## TlH₂TeBr₈ (P1̄)
r2SCAN+rVV10 results
first-neighbor distance r(H–Br): 1.49 Å
first-neighbor distance r(Te–Br): 2.71 Å
first-neighbor distance r(Tl–Br): 2.94 Å

## La2Pt9Al16 (Immm)
r²SCAN results
first-neighbor distance r(Pt–Al): 2.51 Å
first-neighbor distance r(La–Pt): 3.31 Å

## Zn₃Cs₂SiAs₄ (C222)
r2SCAN+rVV10 results
first-neighbor distance r(Si–As): 2.41 Å
first-neighbor distance r(Zn–As): 2.52 Å
first-neighbor distance r(Cs–As): 3.63 Å

## LaRhZn (Pnma)
r²SCAN results
first-neighbor distance r(Rh–Zn): 2.61 Å
first-neighbor distance r(La–Rh): 2.85 Å

## Ir₂La₃Ge₇ (Cmmm)
r²SCAN results
first-neighbor distance r(Ir–Ge): 2.44 Å
first-neighbor distance r(La–Ge): 3.11 Å

## In₃PtMg₃ (P6₃/mmc)
r²SCAN results
first-neighbor distance r(Mg–Pt): 2.78 Å
first-neighbor distance r(Pt–In): 2.83 Å

## Y2Sc (I4/mmm)
r²SCAN results
first-neighbor distance r(Y–Sc): 3.44 Å

## Ga₂Ni₁₃ (P1̄)
r²SCAN results
closest Ni–Ni contact distance: 2.43 Å
first-neighbor distance r(Ni–Ga): 2.44 Å

## RuMnCr₂ (P4mm)
r²SCAN results
first-neighbor distance r(Cr–Ru): 2.57 Å
first-neighbor distance r(Cr–Mn): 2.59 Å

## Y₃VO₈H₃ (P2₁/m)
r2SCAN+U results
first-neighbor distance r(O–H): 0.96 Å
first-neighbor distance r(V–O): 1.70 Å
first-neighbor distance r(Y–O): 2.22 Å

## SrHI₂ (C2/m)
r2SCAN+rVV10 results
closest H–H contact distance: 0.75 Å
first-neighbor distance r(H–I): 3.09 Å
first-neighbor distance r(Sr–H): 3.21 Å

## Tb₅Sb₃ (P6₃/mcm)
r2SCAN+rVV10 results
first-neighbor distance r(Tb–Sb): 3.05 Å
closest Tb–Tb contact distance: 3.14 Å

## TbK₃Si₂O₇ (P6₃/mcm)
r²SCAN results
first-neighbor distance r(Si–O): 1.62 Å
first-neighbor distance r(Tb–O): 2.26 Å
first-neighbor distance r(K–O): 2.75 Å

## NiC4O4·4H2O (C2/c)
r2SCAN+U+rVV10 results
first-neighbor distance r(H–O): 0.97 Å
first-neighbor distance r(C–O): 1.25 Å
first-neighbor distance r(Ni–O): 2.03 Å

## LaPb₆O₇Cl (C2/m)
r2SCAN+rVV10 results
first-neighbor distance r(Pb–O): 2.16 Å
first-neighbor distance r(La–O): 2.52 Å
first-neighbor distance r(Pb–Cl): 3.15 Å

## Cu₄Hf₃Si₆ (I4/mmm)
r²SCAN results
closest Si–Si contact distance: 2.29 Å
first-neighbor distance r(Cu–Si): 2.31 Å
first-neighbor distance r(Hf–Si): 2.72 Å